Q: What does ωB97X-D3(BJ) give for the transition state of the gas-phase ligand metathesis of NiCl$_{2}$ with Si$_{2}$H$_{6}$ yielding NiHCl and SiH$_{3}$SiH$_{2}$Cl (triplet pathway)?
A: The length of the forming Si–Cl bond is 2.29 Å and the Si–Cl Mayer bond order (forming bond) is 0.69.

Q: What does ωB97X-D3(BJ) give for gaseous PtF6⁺ (quartet, cation of: platinum hexafluoride)?
A: The r(Pt-F) (center to ligand) is 1.811 Å, the smallest ∠(F–Pt–F) is 90 ° and the maximum F-Pt-F angle is 180 °.

Task: estimate the HSE06 (partly with r²SCAN force constants) + T-matrix and Boltzmann transport result for a Pt atom occupying a C lattice site (PtC) in zinc-blende carborundum (with 1 × 10²⁰ cm⁻³ of charge-neutral defects) (remark: the same calculation in r2SCAN missed its lab check; from a small supercell, whose images affect the defect strongly).
Answer: lattice thermal conductivity at 300 K with defect scattering from the mass difference only 168 W/(m·K) and κ$_{lat}$ at 300 K with the defect modeled as a pure force-constant perturbation 285 W/(m·K)

Q: What does transition-state theory on r²SCAN+rVV10 give for the reaction SiH2Cl* + H* → SiH2* + HCl(g) (elimination from an adsorbed fragment; the group's Cl leaves with the other site's H) at two neighbouring atoms of a step's edge (Si-SiH2Cl and Si-H) on otherwise H-saturated Si(001)(2×1) containing SB steps without rebonding (in-plane supercell area 4.73 nm²) (remark: not checked against measurements; a lower path may exist; the products lie above the transition state)?
A: The log10(k/s⁻¹) at 400 °C is -8.7, the log10(k/s⁻¹) at 600 °C is -3.7, the log10(k/s⁻¹) at 800 °C is -0.6 and the log10(k/s⁻¹) at 1000 °C is 1.5.